First-principles data

Compound & Space group & System & Functional & Frequency below which heat is carried in 100 nm grains (50%) [cm-1] & Frequency below which heat is carried in 100 nm grains (90%) [cm-1] \\
\hline
BaSc2S4 & Pnma, orthorhombic & at T = 300 K & r²SCAN & 73 & 199 \\
BiAuO2 & P2_1/m, monoclinic & at T = 300 K & r²SCAN+rVV10 & 46 & 218 \\
Sn2TeAt2 & R-3m, rhombohedral & at T = 300 K & r²SCAN+rVV10 & 28 & 80 \\
BiMnInO6 & P-31c, trigonal & at T = 600 K & r²SCAN+U & 73 & 236 \\
LiSrAlF6 & P-31c & at 300 K & r²SCAN & 60 & 163 \\
BaCa2Te3 & P-3m1, trigonal & at T = 300 K & r²SCAN+rVV10 & 60 & 95 \\
ordered BaSe0.25S0.75 & P2/m, monoclinic & at T = 600 K & r²SCAN+rVV10 & 54 & 106 \\
CaCu(SeO3)2 & C2/c & at 600 K & r²SCAN & 67 & 240 \\
Ba3OTe2 & Pnma, orthorhombic & at T = 600 K & r²SCAN+rVV10 & 36 & 107 \\
Sr3Ni2O6 & R-3c & at 300 K & r²SCAN+U & 80 & 208 \\
CaNi3(CO3)4 & R32, rhombohedral & at T = 600 K & r²SCAN+U & 103 & 240 \\
SrGa2P2 & P6_3/mmc, hexagonal & at T = 600 K & r²SCAN & 87 & 147 \\
MgZnSnSe4 & I-4, tetragonal & at T = 300 K & r²SCAN+rVV10 & 43 & 85 \\
NbPtGa & F-43m, cubic & at T = 600 K & r²SCAN & 91 & 169 \\
ZnSi64 & P-43m, cubic & at T = 300 K & r²SCAN & 152 & 306 \\
Sr2ZnAs2 & Ibam, orthorhombic & at T = 300 K & r²SCAN+rVV10 & 55 & 133 \\